- α-cristobalite SiO2(101) with 4.9 single silanols per nm², surface Si atom (bonded to 3 O, and to Al of the adsorbate; 1.7 Å below the adsorbate-free surface's top heavy atom) beside reacted AlCl (turned into AlClHO (with OH from the slab, on O and Si)), coverage 0.61 per nm²: r2SCAN+rVV10 (remark: other products may be lower) shortest bond length Si-O 1.64 Å, longest bond length Si-O 1.66 Å, bond length Si-Al (to the adsorbate) 2.49 Å